Simulation summary

- monoclinic (P21/c) HfO2 with Sr on 3.12% of the cation sites and W on 3.12% of the cation sites, stress-free, one quasi-random Hf30SrWO64 cell: r2SCAN+rVV10 effective coordination of O atoms 3.4, average length of bonds to O 2.122 Å
- Sc-doped wurtzite Zn0.67Mg0.33O with Sc on 12.5% of cation sites and charge-compensating vacancies on 6.25% of cation sites, fully relaxed Zn23Mg16Sc6O48 supercell, one special quasi-random structure: r2SCAN+rVV10 effective coordination of O atoms 3.8, average length of bonds to O 1.979 Å